[r2SCAN meta-GGA] amorphous indium gallium oxide with an atomic In:Ga ratio of 3:1, In atom (bonded to 6 O; 3.67 Å from the defect) at an O vacancy (charge +2; the missing O was bonded to 2 In and 1 Ga; nearest metals In at 2.4 Å, In at 2.5 Å, Ga at 3.0 Å, In at 3.2 Å and Ga at 3.4 Å) (remark: not checked against measurements; a learned potential made the glass; without the cell's charged background, about 0.2 eV higher per unit of positive charge; with the core hole its sign may differ): initial-state In 1s binding-energy shift (relative to its element's mean in the defect-free film) = 0.11 eV, initial-state In 1s binding-energy shift (relative to the same atom without the defect) = 0.08 eV
[r2SCAN meta-GGA] amorphous indium gallium zinc oxide with an atomic ratio of In:Ga:Zn = 1:3:2, In atom (bonded to 4 O; to 5 O without the defect; 2.85 Å from the defect) at interstitial H (charge -1; as H on metal; nearest metals In at 1.8 Å, Zn at 2.0 Å, In at 2.8 Å, Ga at 2.9 Å and Zn at 3.2 Å) (remark: not checked against measurements; a learned potential made the glass; usually not the lowest form at this charge; without the cell's charged background, about 0.2 eV higher per unit of positive charge; with the core hole its sign may differ): initial-state In 1s binding-energy shift (relative to its element's mean in the defect-free film) = 0.18 eV, initial-state In 1s binding-energy shift (relative to the same atom without the defect) = -0.07 eV
[r2SCAN meta-GGA] amorphous indium zinc oxide with an atomic In:Zn ratio of 5:1, In atom (bonded to 3 O and 1 H; to 5 O without the defect; 1.79 Å from the defect) at an O vacancy holding one H (charge +1; as H on metal; the missing O was bonded to 1 In and 2 Zn; nearest metals In at 1.8 Å, Zn at 2.1 Å, Zn at 2.7 Å, In at 3.6 Å and In at 3.6 Å) (remark: not checked against measurements; a learned potential made the glass; without the cell's charged background, about 0.2 eV higher per unit of positive charge; with the core hole its sign may differ): initial-state In 1s binding-energy shift (relative to its element's mean in the defect-free film) = 0.47 eV, initial-state In 1s binding-energy shift (relative to the same atom without the defect) = 0.99 eV
[r2SCAN meta-GGA] low-density a-InGaZnO4 model with ρ = 5.53 g·cm⁻³, In atom (bonded to 6 O; 3.99 Å from the defect) at an O vacancy holding two H (charge 0; as two H on metals; the missing O was bonded to 1 In and 2 Ga; nearest metals Ga at 1.6 Å, In at 2.2 Å, Ga at 2.5 Å, Zn at 2.9 Å and Ga at 3.6 Å) (remark: not checked against measurements; a learned potential made the glass; with the core hole its sign may differ): initial-state In 1s binding-energy shift (relative to its element's mean in the defect-free film) = -0.03 eV, initial-state In 1s binding-energy shift (relative to the same atom without the defect) = 0.07 eV